r2SCAN meta-GGA run on ScHfInAl (space group P4mm) finished: average imaginary part of the interband relative permittivity (800–2500 nm) = 30
r2SCAN meta-GGA run on rhombohedral GaPt₂Sc₄Zn (space group R3̄m) finished: average imaginary part of the interband relative permittivity (800–2500 nm) = 30
r2SCAN meta-GGA run on Hf6NS (space group R-3) finished: average imaginary part of the interband relative permittivity (800–2500 nm) = 31
r2SCAN+rVV10 run on monoclinic IrPtS₄ (space group C2/m) finished: average imaginary part of the interband relative permittivity (800–2500 nm) = 15
r2SCAN meta-GGA run on Ti2Ga2Al (space group P4/m) finished: average imaginary part of the interband relative permittivity (800–2500 nm) = 31
r2SCAN meta-GGA run on orthorhombic La₂Rh₂Zn (space group Immm) finished: average imaginary part of the interband relative permittivity (800–2500 nm) = 26
r2SCAN meta-GGA run on TiNb5Sb2 (space group P-4m2) finished: average imaginary part of the interband relative permittivity (800–2500 nm) = 46
r2SCAN meta-GGA run on tetragonal Ga₂Sc₂Sn (space group P4/mbm) finished: average imaginary part of the interband relative permittivity (800–2500 nm) = 43
r2SCAN meta-GGA run on orthorhombic AgBZr (space group Cmcm) finished: average imaginary part of the interband relative permittivity (800–2500 nm) = 24
r2SCAN meta-GGA run on β1-AlCu₃ finished: average imaginary part of the interband relative permittivity (800–2500 nm) = 0.41
r2SCAN meta-GGA run on YCuAl2 (space group R-3m) finished: average imaginary part of the interband relative permittivity (800–2500 nm) = 34
r2SCAN meta-GGA run on Y2Pd2Si3 (space group Cmcm) finished: average imaginary part of the interband relative permittivity (800–2500 nm) = 24
r2SCAN meta-GGA run on hexagonal AsC₂SeTi₄ (space group P6̄m2) finished: average imaginary part of the interband relative permittivity (800–2500 nm) = 31
r2SCAN meta-GGA run on HfZr6Ti2 (space group P6/mmm) finished: average imaginary part of the interband relative permittivity (800–2500 nm) = 39
r2SCAN meta-GGA run on rhombohedral Al₄Ge₂PtY (space group R3̄m) finished: average imaginary part of the interband relative permittivity (800–2500 nm) = 15
r2SCAN meta-GGA run on NbV2Ga (space group P4/mmm) finished: average imaginary part of the interband relative permittivity (800–2500 nm) = 33